Calculated properties

formula; space group; functional; remark; result
BaO6; No. 15; r²SCAN; -; "field gradient Vzz (Ba) -10.6 ×10²¹ V/m²; field gradient's asymmetry (Ba) 0.49; quadrupole coupling size (Ba) 60.4 MHz; highest NQR line (Ba) 31.4 MHz"
Pt2As2O7; No. 227; r²SCAN; -; formation energy -0.67 eV/atom
PtPdTa2; No. 65; r²SCAN; -; "mean Bader basin volume (Ta) 14.0 Å³; mean Bader basin volume (Pd) 16.9 Å³; mean Bader basin volume (Pt) 19.4 Å³"
NH4Gd(C2O4)2·H2O; P2/c; r²SCAN+rVV10; -; "bulk over shear modulus 2.07; longitudinal sound speed 4.16 km/s; transverse sound speed 2.25 km/s; mean sound speed 2.52 km/s; Debye temperature 343 K; minimum lattice thermal conductivity 1.0 W/(m K)"
Ni9YSi3; No. 12; r²SCAN; -; bulk modulus 196 GPa
C12H10Br2O6; No. 14; r²SCAN+rVV10; -; "electrons per atom (filled shells, C 2p) 2.5; band centre from the valence band top (filled shells, C 2p) -4.79 eV; electrons per atom (filled shells, H 1s) 0.7; band centre from the valence band top (filled shells, H 1s) -4.31 eV; electrons per atom (filled shells, O 2p) 4.5; band centre from the valence band top (filled shells, O 2p) -3.40 eV"
BaSbF5; Pbcm; r²SCAN shifted to the HSE06 gap; -; "onset of direct absorption at 1 per μm 6.47 eV; theoretical onset above band gap 0.33 eV; onset of direct absorption at 10 per μm 6.57 eV; direct absorption at 589 nm 0.00 per μm; efficiency of an ideal solar cell 0.5 μm thick by direct absorption 0.0 %"
Co3Fe; No. 11; r²SCAN; -; "electrons per atom (filled shells, Fe 3d) 6.7; band centre from the Fermi level (filled shells, Fe 3d) -3.14 eV; electrons per atom (filled shells, Co 3d) 7.7; band centre from the Fermi level (filled shells, Co 3d) -3.22 eV"
V3Cr2B6; Cmmm; r²SCAN; -; net magnetic moment 0.00 μB/atom
CuNi3Y2Si4; No. 115; r²SCAN; metallic, and in good metals electrons carry most of the heat; "bulk over shear modulus 1.84; longitudinal sound speed 6.49 km/s; transverse sound speed 3.64 km/s; mean sound speed 4.05 km/s; Debye temperature 490 K; minimum lattice thermal conductivity 1.3 W/(m K)"
Ga7Pt4Y3; No. 12; r²SCAN; -; states at Fermi level with spin-orbit coupling 0.44 per eV per atom
SrEuCN2I2; No. 8; r²SCAN shifted to the HSE06 gap; -; "onset of direct absorption at 1 per μm 3.29 eV; theoretical onset above band gap 0.09 eV; onset of direct absorption at 10 per μm 3.52 eV; direct absorption at 589 nm 0.00 per μm; efficiency of an ideal solar cell 0.5 μm thick by direct absorption 2.3 %"
NiSb2F12; P-1; HSE; -; theoretical band gap 5.84 eV
SrCo(PO4)2; P-1; r²SCAN+U; -; mean electron effective mass 5.20 m_e
LaSc4Cu5; P4/mmm; r²SCAN; -; resistivity times mean free path along worst axis 24.0 ×10⁻¹⁶ Ω m²
ordered Rb0.5K0.5OsO4; No. 119; r²SCAN shifted to the HSE06 gap; -; "refractive index at long wavelengths 1.89; electronic permittivity 3.58; refractive index at 589 nm 1.38; birefringence at long wavelengths 0.064; birefringence at 589 nm 0.327; onset of direct absorption at 1 per μm 1.64 eV"